First-principles data

the reaction Ni(CH3C(O)CC(CH3)O)* → Ni* + CH3C(O)CC(CH3)O* on Al/Ni-terminated NiAl(110); optB88-vdW//rev-vdW-DF2 (remark: the same calculation in rev-vdW-DF2 missed its lab check; no saddle was found on the path); energy of the proposed path's top above the adsorbed reactant: 0.36 eV
the reaction MoO(C6H6)* → MoO* + C6H6* on Mo(111); RPBE//rev-vdW-DF2 (remark: no saddle, as the path falls straight to the products); energy of the proposed path's top above the adsorbed reactant: 0.64 eV
reaction Mo(CH3C(CH2)(CH3)N)((CH3)3CN)* → Mo((CH3)3CN)* + CH3C(CH2)(CH3)N* on Si-terminated tetragonal MoSi2(112); RPBE//rev-vdW-DF2 (remark: a much lower path may exist; no saddle, and the path may rise further); energy of the proposed path's top above the adsorbed reactant: 1.42 eV
surface dissociation step Al(CH3)2Cl* + * → Al(CH3)2* + Cl* on Al/Co-terminated CoAl(110); optB88-vdW//rev-vdW-DF2 (remark: the same calculation in rev-vdW-DF2 missed its lab check; it probably has a faster way to split; no saddle was found on the path); energy of the proposed path's top above the adsorbed reactant: 0.00 eV; energy of the proposed path's top relative to the gas-phase reactant: -1.54 eV